Computed values

When the reaction O-Ti(C5Me5)(OMe)2* + O3 → O-Ti(OMe)2(C5Me5O3)* (oxidant's insertion; following O-H* + Ti(C5Me5)(OMe)3 → O-Ti(C5Me5)(OMe)2* + MeOH; the grafted Ti is bonded to one O of the surface) on low-cristobalite SiO2(101) with 4.9 single silanol groups per square nanometre (1.63 nm² cell) is calculated with HSE06-D3(BJ)//r²SCAN+rVV10 (remark: not checked against measurements; its electronic state is in doubt), the adsorption energy before reaction (negative if bound) is -0.13 eV. When the reaction S-H* + SiH3(NiPr2) → S-SiH3* + HNiPr2 (first ligand exchange) on Ge(100)-(2×1) with 0.5 ML SH and 0.5 ML H, one of each per dimer, every SH on the same side of the dimer row (1.28 nm² cell) is calculated with ωB97M-V//r²SCAN+rVV10 with a CCSD(T) cluster correction (remark: not checked against measurements), the adsorption energy before reaction (negative if bound) is -0.65 eV, the reaction energy from separated reactants to separated products is -0.54 eV, the E_rxn with the gaseous product still adsorbed, relative to the separated reactants is -1.05 eV and the energy cost of desorbing the gaseous product from the surface is 0.50 eV. We ran rev-vdW-DF2//r²SCAN+rVV10 on the etch step (*Si)CF3 + F(g) → *Si• + CF4(g) (F• breaking the last C-Si back bond, from the C side; once the site has reacted with 2 F2; C in place of the reacting Si atom) on Si(100)-(2×1) surface with every surface dimer terminated by one F per atom (1.18 nm² cell) (remark: not checked against measurements) and found that its adsorption energy before reaction (negative if bound) is -0.44 eV and its reaction energy from the separated reactants to the separated products is -3.40 eV.